Computed values

crystal & space group & functional & spin-phonon shift at Γ [cm⁻¹] & lowest optical vibration at Γ in either order [cm⁻¹] \\
\hline
tetragonal Fe3O4 & No. 76 & r²SCAN+U & 19 & 109 \\
rhombohedral Mn2O3 & No. 148 & r²SCAN+U & 57 & 165 \\